| Compound | Symmetry | Case | Functional | Remark | Surface energy [J/m²] | observed |
|---|---|---|---|---|---|---|
| MgCdZnO3 | P3m1 | (11-20) surface, 7.9 Å film | PBE | - | 1.25 | - |
| rutile (titanium dioxide) | - | (001) facet, 8.8 Å thin film | PBE+U | doubtful: it includes the strain energy of another functional's geometry | 1.57 | TiO2 (rutile, P42/mnm): mean surface energy 2.2 J/m² (calorimetry) |
| hcp lithium(0001) slab | - | 10.2 Å thin film | rSCAN | - | 0.50 | - |
| hexagonal close-packed iridium(0001) slab | - | 15.6 Å thin film | PBE | - | 2.16 | - |
| Hg5S4Se(100) slab | I-4m2 | 4.2 Å thin film | MACE-MPA-0+D3(BJ) (machine-learned potential) | - | 0.29 | - |
| B2 ScRu(110) slab | Pm-3m | 18.2 Å thin film | LDA | doubtful: it includes the strain energy of another functional's geometry | 2.21 | - |
| W2MoGeSi5(010) slab | Cm | 6.8 Å thin film | PET-OMAD-S (machine-learned potential) | - | 2.15 | - |
| RbGeCl3 (rubidium germanium chloride) | P2_1/m | (100) facet, 16.4 Å thin film | PBE+D3(BJ) | doubtful: it includes the strain energy of another functional's geometry | 0.23 | - |
| HfZrO4 (HZO) | Pc | (010) facet, 15.1 Å thin film | PBEsol | - | 1.90 | - |
| MgZn2O3(100) slab | C2 | 4.8 Å thin film | PBE | - | 1.27 | - |
| tetragonal lanthanum dicarbide(100) slab | - | 3.9 Å thin film | MACE-MPA-0 (machine-learned potential) | - | 1.09 | - |
| NaLiSiH6(110) slab | F-43m | 5.0 Å thin film | rSCAN | doubtful: it includes the strain energy of another functional's geometry | 0.41 | - |
| Na2LiSn(10-10) slab | P6_3/mmc | 4.3 Å thin film | LDA | - | 0.62 | - |
| MnFe2Ni3 | Pmmm | (110) surface, 4.0 Å film | r²SCAN | doubtful: it includes the strain energy of another functional's geometry | 1.98 | - |
| ZrTiN2(11-20) slab | R-3m | 6.2 Å thin film | LDA | - | 3.09 | - |
| PtNi5 | Pmmm | (110) surface, 8.4 Å film | LDA | doubtful: it includes the strain energy of another functional's geometry | 2.56 | - |
| L12 PdNi3(111) slab | Pm-3m | 4.2 Å thin film | PBE | - | 1.65 | - |
| δ-TiH2 | Fm-3m | (110) surface, 7.7 Å film | MACE-MPA-0 (machine-learned potential) | - | 1.79 | - |
| In | Im-3m | (110) surface, 7.9 Å film | PW91 | doubtful: it includes the strain energy of another functional's geometry | 0.21 | In (I4/mmm): mean surface energy 0.6 J/m² |
| InCu3O2(0001) slab | R-3m | 9.8 Å thin film | RPBE | doubtful: it includes the strain energy of another functional's geometry | 0.01 | - |
| SnPbSeTe(100) slab | P4/nmm | 8.8 Å thin film | MACE-MPA-0 (machine-learned potential) | - | 0.18 | - |
| CuGaAl(110) slab | F-43m | 10.1 Å thin film | PBEsol | - | 1.24 | - |
| CaF2-type cobalt disilicide(110) slab | - | 15.0 Å thin film | PW91 | doubtful: it includes the strain energy of another functional's geometry | 1.67 | - |
| bcc niobium(111) slab | - | 5.6 Å thin film | LDA | - | 2.72 | Nb (Im-3m): mean surface energy 2.1 J/m² (high temperature, printed temperature unit doubtful) |
| L11 PtCo(11-20) slab | - | 4.1 Å thin film | PBE | - | 2.01 | - |
| L21 CrFe2Al(110) slab | - | 4.0 Å thin film | PBE | doubtful: it includes the strain energy of another functional's geometry | 2.31 | - |
| WMoSi4(110) slab | Cmme | 3.9 Å thin film | PET-OMAD-S (machine-learned potential) | - | 2.78 | - |
| B2 cesium chloride(110) slab | - | 8.6 Å thin film | LDA | doubtful: it includes the strain energy of another functional's geometry | 0.28 | - |
| LaYSb2(11-20) slab | R-3m | 6.8 Å thin film | MACE-MPA-0 (machine-learned potential) | - | 0.99 | - |
| Al3PAs2(11-20) slab | P3m1 | 4.0 Å thin film | PBE | - | 0.60 | - |
| RhSi (rhodium silicide) | P2_1/c | (010) facet, 9.2 Å thin film | PET-MAD-S 1.6 (machine-learned potential) | - | 1.87 | - |
| PdPb2(100) slab | I4/mcm | 10.5 Å thin film | MACE-MPA-0 (machine-learned potential) | - | 0.48 | - |